reaction Rh(C₂H₅)F₅* + H* → RhF₅* + C₂H₆* on the Rh(111) surface by harmonic transition-state theory on r²SCAN+rVV10//rev-vdW-DF2 (remark: the same calculation in rev-vdW-DF2 missed its lab check on barriers; the energy of spin polarization is rev-vdW-DF2's; only an estimate, as no saddle converged; the slab's lower magnetic state isn't used) => log10 of the forward rate coefficient in s⁻¹ per surface site at 200 °C, for unit coverages of the reactants -1.9, log10 of the forward rate coefficient in s⁻¹ per surface site at 300 °C, for unit coverages of the reactants 0.8, log10 of the forward rate coefficient in s⁻¹ per surface site at 400 °C, for unit coverages of the reactants 2.6, log10(k_rev/s⁻¹) at 300 °C, per site at unit coverages -5.4
reaction Ru(CH3)Cp(CO)* → Ru(CH3)(Cp)* + CO* on Ru(0001) by harmonic transition-state theory on rev-vdW-DF2 (remark: this method missed its lab check on barriers) => log10 kf(200 °C) in s⁻¹ 11.1, log10 kf(300 °C) in s⁻¹ 11.5, log10 kf(400 °C) in s⁻¹ 11.8, log10(k_rev/s⁻¹) at 300 °C, per site at unit coverages 6.4